Calculated properties

Q: What does LAK with a full core hole on r²SCAN geometries give for an O atom (neighbours Ga at 1.83 Å (which has 5 O), Zn at 2.03 Å (4 O), In at 2.14 Å (6 O), In at 2.25 Å (5 O); 3.19 Å from the defect) at an O vacancy (charge 0; the missing O was bonded to 2 In and 1 Ga; nearest metals Ga at 1.6 Å, In at 1.8 Å, In at 2.4 Å, Ga at 3.3 Å and Zn at 3.4 Å) in a-InGaZnO4 obtained at a quenching rate of 3 K ps⁻¹ (remark: such values missed their lab check; a learned potential made the glass)?
A: The shift of the onset of the O K-edge absorption (relative to the same atom without the defect) is -0.36 eV and the shift of the centroid of the O K-edge absorption (relative to the same atom without the defect) is 0.16 eV.